First-principles data

formula  symmetry  case  functional  remark  E_vac − E_CBM [eV]
Ba2Sn3O8  C2/m  (110) surface, 17.1 Å film  hybrid DFT (HSE06)  -  2.27
TlGaSe2  I4/mcm  (100) face, d_slab = 4.0 Å  hybrid DFT (HSE06)  -  4.62
KSnBr3  Cmcm  (100) face, d_slab = 8.6 Å  DFT-PBEsol  -  2.85
β-AgGaO2  -  (100) face, d_slab = 5.5 Å  SCAN+rVV10  -  5.05
Li2MgZnN2  R3m  (11-20) face, d_slab = 5.2 Å  r²SCAN+D4  -  2.74
AsS2  C2  two-dimensional crystal, 2-layer-thick film  HSE06+D3  doubtful: the cells may differ in a second way, such as a distortion that only some of them made, so their differences needn't come from the stated change  3.21
Ba2CaTeO6  -  (110) thin film, thickness: approx. 12 Å  hybrid DFT (HSE06)  -  2.53
MgHgS2  -  (010) film, about 9 Å thick (on the ordered crystal's own axes), with Pb for the outermost Hg  DFT-PBEsol  doubtful  4.82
Tl2ZrF6  P-3m1  (10-10) face, d_slab = 15.8 Å  DFT (r2SCAN)  -  1.84
HfNAt  -  P dopant on a N site (P_N) in a sheet, 1 in every 8 substituted  hybrid DFT (HSE06)  doubtful  3.77
HfSn2S4Se2  C2/m  two-dimensional crystal, 2-layer-thick film  r²SCAN+rVV10  -  5.56
Hg3ZnSe4  I-42m  (100) face, d_slab = 9.0 Å  DFT (r2SCAN)  -  5.14
HNiOCl  P63mc  (11-20) face, d_slab = 8.3 Å  DFT-PBEsol  -  5.67
Ga2AlN3  C2221  (110) face, d_slab = 12.7 Å  r²SCAN+D3(BJ)-ATM+SOC  -  5.55
CrI3  -  Ti dopant on a Cr site (Ti_Cr) in a sheet, 1 in every 8 substituted  DFT-PBEsol  -  4.60
Fr2Zn2Te3  C2/m  (010) face, d_slab = 11.2 Å  hybrid DFT (HSE06)  doubtful: the cell's symmetry or starting geometry may have kept it from a lower structure  2.28
TlMnAsI6  P312  (11-20) surface, 7.3 Å film  DFT (r2SCAN)  -  3.92
Cd5S3Se2  Immm  (100) face, d_slab = 3.9 Å  DFT-PBEsol  -  4.00
MnNiF6  R-3  (11-20) surface, 4.9 Å film  HISS  -  7.66
MoGaO4  I41md  (110) face, d_slab = 4.6 Å  HSE03  doubtful: this k-mesh is coarse for a metal  4.72
Rb2GeClBr3  Immm  (100) face, d_slab = 10.3 Å  hybrid DFT (HSE06)  -  2.96
YGaN2  P3m1  (11-20) face, d_slab = 3.5 Å  HSEsol  -  1.65
Ba2ZnSn  Fm-3m  (110) surface, 11.6 Å film  hybrid DFT (HSE06)  -  2.37
CdZn4S3Te2  Imm2  (010) face, d_slab = 6.1 Å  DFT (r2SCAN)  -  3.75